tetragonal CuPdCaP2 [#119] by HSE06 → enthalpy of formation -0.8 eV atom⁻¹
monoclinic Zn4Mg2SrBaGe4 [#12] by LDA (remark: doubtful: it includes the strain energy of another functional's geometry) → enthalpy of formation -0.4 eV atom⁻¹
tetragonal ZnNiIrNb [#119] by HSE06 → enthalpy of formation -0.5 eV atom⁻¹
tetragonal InAg2BS4 [#82] by optB88-vdW (remark: doubtful: it includes the strain energy of another functional's geometry) → enthalpy of formation -0.5 eV atom⁻¹
trigonal ordered ZnS0.8Te0.2 [#156] by LDA (remark: doubtful: it includes the strain energy of another functional's geometry) → enthalpy of formation -0.8 eV atom⁻¹
tetragonal Rh4Zr4ZnMg3 [#107] by MACE-MPA-0 (machine-learned potential) → enthalpy of formation -0.5 eV atom⁻¹
rhombohedral CoLuH6 [#166] by SevenNet-l3i5 (machine-learned potential) → enthalpy of formation -0.3 eV atom⁻¹
Co2Pt2Al [C2/m] by MACE-MPA-0 (machine-learned potential) → enthalpy of formation -0.4 eV atom⁻¹
Mg2Hg2ZnS5 [R3m] by PBEsol → enthalpy of formation -0.8 eV atom⁻¹
rhombohedral InCu5 [#155] by r2SCAN → enthalpy of formation 0.0 eV atom⁻¹
hexagonal Ca3Sr3As4P2 [#189] by TM → enthalpy of formation -1.1 eV atom⁻¹
hexagonal SnAgBa [#187] by HSE06 → enthalpy of formation -0.5 eV atom⁻¹
tetragonal Al4NiCuRh6 [#139] by HSE06 → enthalpy of formation -1.0 eV atom⁻¹
tetragonal AuLaN [#129] by r2SCAN → enthalpy of formation -1.0 eV atom⁻¹
Li3EuBi2S6 [C2/m] by HSE06 → enthalpy of formation -1.1 eV atom⁻¹
rhombohedral GaIn3Cd2O8 [#166] by r2SCAN → enthalpy of formation -1.7 eV atom⁻¹
cubic barium yttrium oxide [#227] by BEEF-vdW → enthalpy of formation -3.4 eV atom⁻¹
triclinic Al2Cd2CaSe6 [#1] by r²SCAN+D3(BJ) (remark: doubtful: it includes the strain energy of another functional's geometry) → enthalpy of formation -1.0 eV atom⁻¹
rhombohedral AuPd3Ca2 [#166] by rMS-RPBEl → enthalpy of formation -0.7 eV atom⁻¹
orthorhombic SnTiAl4O10 [#38] by r²SCAN+D3(BJ)-ATM → enthalpy of formation -3.0 eV atom⁻¹
monoclinic AuRb4ICl2 [#10] by SOGGA (remark: doubtful: it includes the strain energy of another functional's geometry) → enthalpy of formation -1.3 eV atom⁻¹
K3P [P6/mmm] by PBEsol → enthalpy of formation -0.2 eV atom⁻¹
monoclinic Ce3LiNa2S6 [#12] by PET-OMat-S (machine-learned potential) → enthalpy of formation -1.7 eV atom⁻¹
YMoGe [P4/nmm] by WC (remark: doubtful: it includes the strain energy of another functional's geometry) → enthalpy of formation -0.6 eV atom⁻¹
rhombohedral Al5Ga2As5Sb2 [#160] by optB88-vdW (remark: doubtful: it includes the strain energy of another functional's geometry) → enthalpy of formation -0.4 eV atom⁻¹
orthorhombic La2MgO4 [#64] by SevenNet-0 (machine-learned potential) → enthalpy of formation -3.2 eV atom⁻¹
Sn3HgPb2S6 [P-31m] by HSE06 → enthalpy of formation -0.3 eV atom⁻¹
tetragonal IrMnSrP2 [#119] by PET-OMat-S (machine-learned potential) → enthalpy of formation -0.8 eV atom⁻¹
tetragonal Li2NaF3 [#139] by HSE06 → enthalpy of formation -2.9 eV atom⁻¹
RbCuC2 [P4/mmm] by RPA@r²SCAN → enthalpy of formation 0.2 eV atom⁻¹
hexagonal Cu2Ir [#189] by r2SCAN → enthalpy of formation 0.2 eV atom⁻¹
hexagonal NbRbS2 [#187] by WC (remark: doubtful: it includes the strain energy of another functional's geometry) → enthalpy of formation -1.4 eV atom⁻¹